Simulation summary

crystal & space group & functional & result \\
\hline
Y$_{4}$SbTe$_{2}$Se & P2/m, monoclinic & r²SCAN+rVV10 & second-order elastic constant C$_{46}$ 26.3 GPa \\
Mg$_{3}$CrH$_{7}$ & Cmcm, orthorhombic & DFT-r2SCAN & Cr magnetic moment 0.70 μ_B \\
ErSb2O4Cl & P4/mmm & DFT-r2SCAN & in-plane (ab) electron effective mass 0.27 m_e; electron effective mass along the c axis 0.36 m_e \\
V$_{3}$Mo$_{2}$Ru & Cmmm, orthorhombic & DFT-r2SCAN & real dielectric function ε$_{1}$(633 nm) 0.02; imaginary part of the relative permittivity at 633 nm 34 \\
Ag3BrCl2 & Cc & r²SCAN+rVV10 & volume per atom 22.9 Å3/atom \\
Na2SrZnSb2 & Pmc21 & r²SCAN+rVV10 & pressure derivative of the band gap 46.4 meV/GPa; theoretical volume deformation potential of the band gap a$_{V}$ -1.59 eV; theoretical dE_g^dir/d ln V -1.59 eV; B 34.2 GPa \\
CaCuBi$_{2}$ & P4/nmm, tetragonal & r²SCAN+rVV10 & closest Cu–Bi contact distance 2.72 angstrom; closest Bi–Bi contact distance 3.20 angstrom; closest Ca–Cu contact distance 3.24 angstrom \\
MnNiP & Pnma, orthorhombic & DFT-r2SCAN & second-order elastic constant C$_{44}$ 79.6 GPa; second-order elastic constant C$_{55}$ 79.6 GPa; second-order elastic constant C$_{66}$ 66.1 GPa \\
In$_{3}$SnBr$_{5}$ & P2$_{1}$2$_{1}$2$_{1}$, orthorhombic & r²SCAN+rVV10 & Br 4p orbital occupancy per atom 5.3; VBM-referenced center of mass of the occupied Br 4p partial DOS -2.74 eV \\
Y2PdGeSi & C2/m & DFT-r2SCAN & avg. Bader charge (Y) 1.61 e; avg. Bader charge (Pd) -1.06 e; avg. Bader charge (Ge) -1.58 e; avg. Bader charge (Si) -0.59 e \\
Na$_{2}$Zn$_{3}$F$_{8}$ & C2/m, monoclinic & DFT-r2SCAN & E$_{g}$ (r2SCAN, no SOC) 4.98 eV \\
PdCuSn2 & P21/m & DFT-r2SCAN & magnitude of C$_{Q}$(Cu) 20.9 MHz; highest ν$_{NQR}$(Cu) 10.7 MHz \\